DFT results

Task: estimate the r²SCAN result for Bi2 Ni3 S2 (R-3m).
Answer: E_form -0.08 eV per atom

Task: estimate the r²SCAN result for Fe1 La1 O5 Si1 (C2/c).
Answer: E_form -2.90 eV per atom

Q: What does GGA-PBE give for B4 Li1 Rh4 Y1 (F222)?
A: The E_form is -0.54 eV per atom.

Q: What does r²SCAN give for Ga1 Ge1 La1 (I4₁md)?
A: The E_form is -0.85 eV per atom.

Q: What does PBE+U give for As1 Co1 Cr1 O5 (C2/c)?
A: The E_form is -1.73 eV per atom.

Measurements on CaZn2 (Imma) find a formation enthalpy of -22.5 kcal/mol (298 K).
Q: What does GGA-PBE give for CaZn2 (I41/amd)?
A: The E_form is -0.26 eV per atom.

Task: estimate the r²SCAN result for SrPbRu2O6 (I4/mmm).
Answer: E_form -1.58 eV per atom

Q: What does r2SCAN+rVV10 give for Cs2Ag2MnTe4 (I-4m2)?
A: The E_form is -0.70 eV per atom.

Task: estimate the r²SCAN result for VTe₂ (vanadium ditelluride) (R3m).
Answer: E_form -0.41 eV per atom

Task: estimate the r2SCAN+rVV10 result for Sn2SeS (P21/m).
Answer: E_form -0.50 eV per atom

Task: estimate the r2SCAN+U result for CoZrF₆ (cobalt hexafluorozirconate) (Pmmm).
Answer: E_form -3.33 eV per atom

Task: estimate the r²SCAN result for Cs1 Ta1 Te3 (P6₃/mmc).
Answer: E_form -0.75 eV per atom

Task: estimate the r²SCAN result for Ag1 Al1 Mg1 (Cmcm).
Answer: E_form -0.15 eV per atom

Task: estimate the r2SCAN+U+rVV10 result for Cl6 Cs2 Mn1 (Fm-3m).
Answer: E_form -1.71 eV per atom

Task: estimate the r²SCAN result for Au1 Cu1 O2 (P6₃/mmc).
Answer: E_form -0.49 eV per atom

Task: estimate the r²SCAN result for Ga1 Gd1 Zn1 (P6₃mc).
Answer: E_form -0.63 eV per atom

Q: What does r2SCAN+rVV10 give for RbSbSe2 (P-1)?
A: The E_form is -0.82 eV per atom.

Task: estimate the GGA-PBE result for S3 Th1 U1 (Pnma).
Answer: E_form -1.71 eV per atom

Q: What does HSE06 give for Be1 Ca1 O5 Sm2 (Pmc2₁)?
A: The E_form is -3.27 eV per atom.

Q: What does r²SCAN give for Co2 Sn2 Th1 (I4/mmm)?
A: The E_form is -0.24 eV per atom.

Task: estimate the r2SCAN0 result for Be1 Ca1 Cs2 F6 (Fm-3m).
Answer: E_form -3.41 eV per atom

Q: What does r²SCAN give for Ba2ThO4 (Cmce)?
A: The E_form is -3.37 eV per atom.

When LiBF4 (P3121) is measured, the formation enthalpy is -1838.4 kJ/mol (298 K).
Q: What does r²SCAN give for LiBF₄ (lithium tetrafluoroborate) (P3₁)?
A: The E_form is -3.16 eV per atom.

Q: What does r2SCAN+rVV10 give for Sc2CF2 (R-3m)?
A: The E_form is -2.71 eV per atom.